Computed values

Ru5Ta(10-10) surface [P-62m, #189] (slab thickness = 4.1 Å) was studied in r²SCAN, where its ⟨d_NN⟩ equals 2.506 Å, its slab thickness d between the centres of the outermost atoms equals 2.506 Å and its smallest interatomic separation equals 2.469 Å.
Within HSE06+D3, a free-standing 2D crystal of ordered InSe0.75S0.25 [P2/m, #10] (number of layers: 1) is found to have a ⟨d_NN⟩ of 2.595 Å, a z_max − z_min of the atomic positions of 5.349 Å, a lattice parameter along the a axis of 3.984 Å and a b-axis lattice constant of 6.898 Å.
The (100) surface of CuCN2 [Cmcm] (4.5 Å film) was studied in r²SCAN, where its ⟨d_NN⟩ equals 1.398 Å, its slab thickness d between the centres of the outermost atoms equals 3.116 Å and its smallest interatomic separation equals 1.228 Å.
A (100) slab of ditantalum silicide (Ta2Si) [Pnma, #62] (slab thickness = 13.4 Å) was studied in r²SCAN, where its ⟨d_NN⟩ equals 2.563 Å, its slab thickness d between the centres of the outermost atoms equals 12.25 Å and its smallest interatomic separation equals 2.474 Å.